Simulation summary

Ta2Nb2C3Si (space group R3m) by PET-OMAD-S (machine-learned potential) -> volume per atom 12.4 Å^3/atom
NiMn (space group P-6m2, No. 187) by rev-vdW-DF2 (remark: not the ground state; doubtful) -> formation energy per atom 0.05 eV atom⁻¹